Compound & Symmetry & Case & Theory & Strain energy E$_s$ [meV per atom] & Half-trace of the in-plane stress tensor (compression negative) [GPa] \\
\hline
Mg2SeTe & P3m1 & -1.5% biaxial strain in the (0001) plane & BLYP+D3(BJ) & 3.268 & -1.249 \\